First-principles data

## LiPtSi [P4/nmm]
GGA-PBE results
net magnetization: 0.00 Bohr magnetons per atom

## BaCrSeS [P2_1/m]
GGA-PBE results
net magnetization: 0.00 Bohr magnetons per atom